[PBEsol on HSE06 geometries] theta-alumina, hydrogen interstitial defect paired with a hydrogen interstitial defect (Hᵢ–Hᵢ), charge -1, spin 1/2, about C1 symmetry, nucleus: H with 2 Al at 1.62 to 1.63 Å, part of the defect, 2.18 Å from the atom with the most spin (remark: this charge is never the stable one): ¹H isotropic hyperfine coupling constant = 0.23 MHz, ¹H anisotropic hyperfine constant b (A∥ = a + 2b) = 3.79 MHz, Voronoi spin population of the atom = 0.000 electrons
[r²SCAN on HSE06 geometries] anatase titanium dioxide, aluminum replacing titanium paired with a hydrogen interstitial defect (Al_Ti–Hᵢ), charge +1, spin 1/2, about Cs symmetry, nucleus: H with 1 O at 0.98 Å, part of the defect, 3.83 Å from the atom with the most spin (remark: a lower, rearranged state exists): ¹H isotropic hyperfine coupling constant = -0.55 MHz, ¹H anisotropic hyperfine constant b (A∥ = a + 2b) = 1.14 MHz, Voronoi spin population of the atom = 0.000 electrons
[PBEsol on HSE06 geometries] rutile SnO2 (P42/mnm), Zn on Sn's site next to interstitial H, charge 0, spin 1/2, about C1 symmetry, nucleus: H with 1 O at 0.98 Å, part of the defect, 2.97 Å from the atom with the most spin: ¹H isotropic hyperfine coupling constant = -0.11 MHz, ¹H anisotropic hyperfine constant b (A∥ = a + 2b) = 1.47 MHz, Voronoi spin population of the atom = 0.000 electrons
[HSE06] bixbyite indium oxide (Ia3̄, cubic), fluorine interstitial defect paired with a hydrogen interstitial defect (Fᵢ–Hᵢ), charge +1, spin 1/2, about C1 symmetry, nucleus: H with 1 O at 0.98 Å, part of the defect, 7.64 Å from the atom with the most spin (remark: the defect's images may have set the spin's place): ¹H isotropic hyperfine coupling constant = -0.04 MHz, ¹H anisotropic hyperfine constant b (A∥ = a + 2b) = 0.39 MHz, Voronoi spin population of the atom = 0.000 electrons
[DD-PBE0 on HSE06 geometries] monoclinic zirconia (P2₁/c, monoclinic), lanthanum replacing zirconium paired with a hydrogen interstitial defect (La_Zr–Hᵢ), charge +1, spin 1/2, about C1 symmetry, nucleus: H with 1 O at 0.98 Å, 1 Zr at 2.34 Å and 1 La at 2.86 Å, part of the defect, 3.98 Å from the atom with the most spin (remark: a lower, rearranged state exists): ¹H isotropic hyperfine coupling constant = -0.01 MHz, ¹H anisotropic hyperfine constant b (A∥ = a + 2b) = 0.86 MHz, Voronoi spin population of the atom = 0.000 electrons
[r²SCAN on HSE06 geometries] hexagonal lanthanum oxide, silicon replacing lanthanum paired with a hydrogen interstitial defect (Si_La–Hᵢ), charge +1, spin 1/2, about C1 symmetry, nucleus: H with 1 O at 0.97 Å and 2 La at 2.79 to 2.82 Å, part of the defect, 2.79 Å from the atom with the most spin (remark: this charge is never the stable one; probably depends on the cell's size): ¹H isotropic hyperfine coupling constant = 0.18 MHz, ¹H anisotropic hyperfine constant b (A∥ = a + 2b) = 0.81 MHz, Voronoi spin population of the atom = 0.002 electrons
[r²SCAN on HSE06 geometries] GaN (gallium nitride), lithium replacing gallium paired with a hydrogen interstitial defect (Li_Ga–Hᵢ), charge 0, spin 1/2, about Cs symmetry, nucleus: H with 1 N at 1.01 Å and 1 Li at 1.90 Å, part of the defect, 2.82 Å from the atom with the most spin: ¹H isotropic hyperfine coupling constant = 0.25 MHz, ¹H anisotropic hyperfine constant b (A∥ = a + 2b) = 2.48 MHz, Voronoi spin population of the atom = 0.001 electrons
[DD-PBE0 on HSE06 geometries] HfO₂ (hafnium oxide) (Pca2₁, orthorhombic), titanium replacing hafnium paired with a hydrogen interstitial defect (Ti_Hf–Hᵢ), charge 0, spin 1/2, about C1 symmetry, nucleus: H with 1 O at 0.97 Å, 1 Ti at 2.30 Å and 1 Hf at 2.43 Å, part of the defect, 2.3 Å from the atom with the most spin (remark: the electron may be partly the host's own): ¹H isotropic hyperfine coupling constant = 4.25 MHz, ¹H anisotropic hyperfine constant b (A∥ = a + 2b) = 6.89 MHz, Voronoi spin population of the atom = 0.012 electrons
[DD-PBE0 on HSE06 geometries] C (carbon) (Fd3̄m, cubic), substitutional magnesium dopant paired with a hydrogen interstitial defect (Mg_C–Hᵢ), charge +1, spin 1, about C3v symmetry, nucleus: H with 1 C at 1.01 Å and 1 Mg at 1.58 Å, part of the defect, 2.22 Å from the atom with the most spin: ¹H isotropic hyperfine coupling constant = 1.79 MHz, ¹H anisotropic hyperfine constant b (A∥ = a + 2b) = -0.19 MHz, Voronoi spin population of the atom = 0.042 electrons
[PBEsol on HSE06 geometries] AlN (aluminum nitride), lithium replacing aluminum paired with a hydrogen interstitial defect (Li_Al–Hᵢ), charge 0, spin 1/2, about Cs symmetry, nucleus: H with 1 N at 1.01 Å and 1 Li at 1.83 Å, part of the defect, 2.77 Å from the atom with the most spin: ¹H isotropic hyperfine coupling constant = 0.07 MHz, ¹H anisotropic hyperfine constant b (A∥ = a + 2b) = 2.33 MHz, Voronoi spin population of the atom = 0.004 electrons
[r²SCAN on HSE06 geometries] HfZrO4 (Pc), Y on Zr's site next to interstitial H, polar orthorhombic phase, Hf and Zr in alternate (001) planes, charge -1, spin 1/2, about C1 symmetry, nucleus: H with 1 O at 1.01 Å, 2 Hf at 2.40 to 2.41 Å, 1 Zr at 2.50 Å and 1 Y at 2.69 Å, part of the defect, 2.5 Å from the atom with the most spin (remark: this charge is never the stable one): ¹H isotropic hyperfine coupling constant = 29.2 MHz, ¹H anisotropic hyperfine constant b (A∥ = a + 2b) = 19.6 MHz, Voronoi spin population of the atom = 0.205 electrons
[r²SCAN on HSE06 geometries] zircon-type hafnium silicate, lanthanum replacing hafnium paired with a hydrogen interstitial defect (La_Hf–Hᵢ), charge -1, spin 1/2, about C1 symmetry, nucleus: H with 2 Si at 1.87 to 2.05 Å, 4 O at 1.91 to 2.14 Å and 1 La at 2.62 Å, part of the defect and with the most spin (remark: this charge is never the stable one): ¹H isotropic hyperfine coupling constant = 1238 MHz, ¹H anisotropic hyperfine constant b (A∥ = a + 2b) = 4.34 MHz, Voronoi spin population of the atom = 0.587 electrons